## MnAlPb (Pnma)
r2SCAN results
enthalpy of formation: 0.16 eV/atom

## Au2In2S3Se (#5)
HSE06 results
enthalpy of formation: -0.42 eV/atom

## W3VSe4Te4 (#25)
LDA results
remark: doubtful: it includes the strain energy of another functional's geometry
enthalpy of formation: -0.29 eV/atom

## ZnAg6Al (#187)
HSE06 results
remark: doubtful: it includes the strain energy of another functional's geometry
enthalpy of formation: -0.04 eV/atom

## Ca3CuSn2 (#123)
BEEF-vdW results
enthalpy of formation: -0.44 eV/atom

## K3RbGe2As4 (#8)
AM05 results
remark: doubtful: it includes the strain energy of another functional's geometry
enthalpy of formation: -0.44 eV/atom

## YHfAu4 (P4/mmm)
rev-vdW-DF2 results
enthalpy of formation: -0.75 eV/atom

## BaCu2O4 (#88)
r2SCAN results
enthalpy of formation: -1.40 eV/atom

## TaAgZn2 (#99)
vdW-DF2 results
enthalpy of formation: 0.12 eV/atom

## ZrTiW2Si2 (#99)
PBEsol results
enthalpy of formation: -0.52 eV/atom

## Zr6PtBiSb (P-6)
SevenNet-l3i5 (machine-learned potential) results
enthalpy of formation: -0.62 eV/atom

## Si2TiS3Se3 (P3m1)
rVV10 results
enthalpy of formation: -0.68 eV/atom